{"compound": "AgHF2", "space_group": "R-3m", "system": "(10-10) slab, 8.9 Å thick", "method": "PBE+D4", "ionization potential [eV]": 6.5}
{"compound": "CoPtSi2", "space_group": "P2_1", "system": "(001) slab, 14.1 Å thick", "method": "PBEsol", "work function [eV]": 5.0}
{"compound": "Ti3VCN", "space_group": "Imm2", "system": "(100) slab, 6.1 Å thick", "method": "PET-OMAD-S (machine-learned potential)", "surface energy [J/m²]": 2.2}
{"compound": "ScS", "system": "(001) film, about 8 Å thick, with Y for the outermost Sc", "method": "PBEsol", "remark": "doubtful", "density of states within about 0.2 eV of the Fermi level [states/eV per atom]": 0.321}
{"compound": "ZrTiP2Cl2", "space_group": "Pm", "system": "isolated sheet, layer number N = 1", "method": "LDA", "remark": "doubtful", "ionization potential [eV]": 6.5}
{"compound": "wakefieldite (YVO4)", "system": "(110) slab, 5.0 Å thick", "method": "PBEsol", "surface energy [J/m²]": 0.8}
{"compound": "InGa2N3", "space_group": "I-4m2", "system": "neutral In monovacancy, 30-atom cell, μi = μi(pure element)", "method": "PW91", "remark": "doubtful: it includes the strain energy of another functional's geometry", "formation energy [eV]": 5.5}
{"compound": "Na3Pb2", "space_group": "C2/m", "system": "(110) slab, 10.1 Å thick", "method": "LDA", "work function [eV]": 2.5}
{"compound": "Co4SiGe3", "space_group": "Im-3m", "method": "PET-OMat-S (machine-learned potential)", "shear modulus (Hill average) [GPa]": 24.50, "Young's modulus (Hill average) [GPa]": 69.91, "highest zone-centre vibration of the computed cell [cm⁻¹]": 242.2, "energy of mixing from CoSi and CoGe in the Pm-3m structure [meV/atom]": 27.17}
{"compound": "rutile GeO2", "space_group": "P42/mnm", "measured": "band gap 4.68 eV (rutile)", "method": "HSE06@PBE", "calculated band gap [eV]": 3.7}
{"compound": "B20 NiSi", "system": "neutral Si monovacancy, Ni-rich environment, 32 atoms per supercell", "method": "PBE", "formation energy [eV]": -1.3}
{"compound": "Hf3NbN4", "space_group": "Pm-3m", "system": "neutral Hf-on-Nb antisite, 32-atom supercell", "method": "LAK", "remark": "doubtful", "density of states within about 0.4 eV of the Fermi level [states/eV per atom]": 0.344}